## Pb4SSeTe2 (Imma, #74)
GFN1-xTB (tight binding) results
atomic volume: 27.1 Å3/atom

## InGa3Al4As8 (C2, #5), under an applied pressure of 4.5 GPa
DFT-PBEsol results
CBM effective mass: 0.17 m0

## Pd5Bi (Cmme, #67), +0.75% uniaxial deformation along [100]
DFT-PBEsol results
atomic volume: 16.0 Å3/atom

## Ag2Al2S3Te (C2, #5), +1.6% uniaxial deformation along [001]
DFT-HSE06 results
CBM effective mass: 0.22 m0